Simulation summary

When a surface Si atom (bonded to 3 Ge, and to Cl of the adsorbate; 0.6 Å below the adsorbate-free surface's top heavy atom) beside intact adsorbed TaCl5 on bare Si0.5Ge0.5(100) in the p(2×2) buckled-dimer reconstruction (areal coverage of 0.82 per square nanometer) is calculated with r2SCAN+rVV10 (remark: one random arrangement of the alloy; partly dissociated, with a bond stretched by over 18%), the min. Si-Ge bond distance is 2.40 Å, the largest bond length d(Si–Ge) is 2.42 Å and the Si–Cl bond length to the adsorbate is 2.19 Å.